Simulation summary

formula, theory, ideal work of separation (W_sep) [J m⁻²], minimum atom–atom distance between film and substrate [angstrom], interface dipole barrier [eV]
hexagonal MoS₂(0001)/orthorhombic PdF₄(100) interface, r2SCAN+rVV10, 0.711, 2.65, -4.53